When Sn replacing Ga, plus added H, near the interface of an amorphous Al2O3 layer on amorphous InGa3Zn2O8 (at a depth of 0.7 Å in amorphous InGa3Zn2O8 from interface 1) is calculated with DFT-r2SCAN (remark: one site in one model; one charge is only metastable; the glass itself may hold the carrier; an unsure charge correction; the same calculation in HSE06 missed its lab check), the transition level above valence band of amorphous InGa3Zn2O8 (+2/+1) is 2.27 eV. We ran TASK on V_O–N complex near the a-HfO2/a-InGa3Zn2O8 interface (at a depth of 2.5 Å in amorphous InGa3Zn2O8 from interface 1) (remark: one site in one model; includes a wider rearrangement of the stack; the same calculation in HSE06 missed its lab check) and found that its transition level above valence band of amorphous InGa3Zn2O8 (+1/0) is 1.17 eV and its transition level above valence band of amorphous InGa3Zn2O8 (0/-1) is 1.33 eV.